Computed values

- Ru2PtAg (Cm), neutral Ru-on-Pt antisite, 36-atom cell: HISS DOS within ~0.4 eV of E_F 0.625 states/eV per atom
- Ca2Pd3AuSi4 (P-4m2, no. 115), Pd_Ca^0 defect, supercell of 30 atoms: DFT (PBEsol) DOS within ~0.4 eV of E_F 0.447 states/eV per atom